First-principles data

Re2B (space group I4/mcm), Fe substituting for Re, 1 in 16 | GGA-PBE | density of electronic states g(E) within roughly 0.4 eV on either side of the Fermi level 0.527 states/eV per atom
Ag2Sb2TeSe3 (space group I4/mmm) | r²SCAN | density of electronic states g(E) within roughly 0.4 eV on either side of the Fermi level 0.374 states/eV per atom